The Hf–Hf complex (Hf_Al–Hf_Al) in α-aluminium oxide (charge -1, spin 1/2, about Ci symmetry, nucleus: O with 2 Al at 1.74 to 1.83 Å and 2 Hf at 2.09 to 2.11 Å, 2.09 Å from the atom with the most spin, mean of 2 alike) was studied in DD-PBE0 on HSE06 geometries, where its ¹⁷O isotropic hyperfine coupling constant equals 0.10 MHz, its anisotropic ¹⁷O hyperfine coupling constant b (A∥ = a + 2b) equals -3.87 MHz, its ¹⁷O quadrupole coupling constant equals -2.15 MHz and its atomic spin population (Voronoi partitioning) equals 0.055 electrons.
Sn_3 cluster adsorbed on Rh(111) (lowest form found, unreacted with the surface) was studied in DFT-PBEsol (remark: the same calculation in r2SCAN+rVV10 missed its lab check; the program warned about an electronic state), where its average binding energy per atom of the supported cluster, free-atom reference (positive = bound) equals 5.09 eV.
Within DFT-r2SCAN, a Zn atom (bonded to 4 O; 3.57 Å from the defect) at an O vacancy holding one H (charge -1; as H on metal; the missing O was bonded to 1 In and 2 Zn; nearest metals Zn at 1.8 Å, In at 1.9 Å, Zn at 1.9 Å, In at 3.1 Å and Ga at 3.5 Å) in non-crystalline In–Ga–Zn oxide with [In]:[Ga]:[Zn] = 3:1:2 (remark: not checked against measurements; a learned potential made the glass; it may ionize in a larger cell; metals trap two of the electrons, and in HSE06 such forms are almost never as stable as charge +1; without the cell's charged background, about 0.2 eV higher per unit of positive charge; with the core hole its sign may differ) is found to have an initial-state Zn 1s core-level shift (CLS) from the mean Zn binding energy in the defect-free film of 0.10 eV and a Zn 1s binding energy shift in the initial-state approximation, relative to the same atom without the defect of 0.06 eV.
The reaction Hf(NMe2)4 → Hf(NMe2)3* + NMe2* (dissociative adsorption) on monoclinic-phase HfO₂(1̄11) with no adsorbates (1.31 nm² cell) was studied in rev-vdW-DF2//r2SCAN+rVV10 (remark: r2SCAN+rVV10 missed its lab check on barriers; a higher saddle may lie on the way; other bonds change too; the saddle covers only a later part of the step; the saddle covers only part of the step), where its reverse activation energy equals 0.34 eV.
(Sr, Ta)-codoped t-HfO₂ (P42/nmc) with dopants on 6.25% and 12.5% of cation sites, respectively (stress-free, one quasi-random Hf26Ta4Sr2O64 cell) was studied in r2SCAN+rVV10 (remark: not checked against measurements; the tetragonal cell is distorted, and is tetragonal only on average), where its mean optical dielectric constant equals 4.84.
An O atom (in C10H10O3Sc; bonded to 2 O) of the adsorbed product of the step O-Sc(C5H5)2* + O3 → O-Sc(C5H5)(C5H5O3)* (earlier: ScCp3 binds at O-H and loses Cp as CpH) on SiO₂(101) (α-cristobalite, single SiOH: 4.9 nm⁻²) (coverage 0.61 per nm²) was studied in r2SCAN ΔSCF on r2SCAN+rVV10 geometries (remark: not checked against measurements; the product may have lower forms), where its initial-state part of the O 1s shift (relative to O bonded to 2 O in gaseous O3) equals -4.82 eV.
N on S's site next to Re on Mo's site in 2H-MoS2 (space group P63/mmc) (2H polytype, at the measured lattice, charge 0, atom: N with 1 Re at 2.02 Å and 2 Mo at 2.03 Å, part of the defect) was studied in PBEsol ΔSCF on r2SCAN geometries (remark: such values missed their lab check), where its N 1s core-level binding energy shift relative to substitutional N on the S site in charge state -1 equals 0.66 eV.
the surface step CHCCCHCCHO* + O* → CHCCCHCCO* + OH* on the (100) face of iridium was studied in RPBE//rev-vdW-DF2 (remark: not checked against measurements), where its reaction energy at infinite separation of the adsorbed species equals -0.40 eV.
C on O's site with added H near the interface of amorphous Al2O3 on amorphous In3GaZn2O8 (2.3 Å into the amorphous In3GaZn2O8 from interface 1) was studied in DFT-r2SCAN (remark: one site in one model; one charge is only metastable; the passivant doesn't stay bonded at the defect; includes a wider rearrangement of the stack; an unsure charge correction; its depth differs with its charge; the same calculation in HSE06 missed its lab check), where its trap energy ET − EV for the +5/+4 transition, with respect to the a-In₃GaZn₂O₈ valence band equals 3.17 eV.
An O atom (neighbours Ga at 1.90 Å (which has 3 O), Ga at 1.99 Å (6 O), Ga at 2.01 Å (4 O), Ga at 2.24 Å (5 O); 2.77 Å from the defect) at an O vacancy holding one H (charge 0; as H on metal; the missing O was bonded to 3 Ga; nearest metals Ga at 2.0 Å, Ga at 2.1 Å, Ga at 2.1 Å, Ga at 3.0 Å and Ga at 3.2 Å) in amorphous-phase Ga₂O₃ was studied in DFT-r2SCAN (remark: a learned potential made the glass; this form is never the stable one in HSE06), where its l = 0 component of the spin population in the atom's PAW augmentation sphere equals 0.007 electrons and its p-orbital spin population in the atom's PAW sphere equals 0.058 electrons.
Substitutional Cd (Cd_Si) in diamond cubic elemental silicon (net spin 2 μB at charge 0 and 1 μB at charge -1) was studied in DD-r2SCAN (remark: the spin is unsure), where its acceptor level (-/0) above Ev equals 0.47 eV and its acceptor level (-/0) below Ec equals 0.67 eV. Experiment gives Si (Fd-3m) a defect level above the valence band of 0.55 eV (for Cd, acceptor) and a defect level below the conduction band of 0.45 eV (for Cd, acceptor).
the aqueous cleavage of the Al-N bond of Al(OH)2(H2O)-NHAl(OH)2(H2O) (a cluster model of AlN) by oxalic acid (3 further explicit waters, etchant at 1 mol/L, a path on which the metal first binds the new group) was studied in ωB97M-V/C-PCM//B3LYP-D4 (remark: this method missed its lab check; no saddle was found, so a constrained structure stands in for it; includes the metal's uptake of water; the metal may hold too few waters; forms with a further bridge, which can be much lower, were left out), where its Gibbs free energy change ΔG on going from the separated reactants to the second TS (Al–O bond formation) at 25 °C equals -27.7 kJ/mol.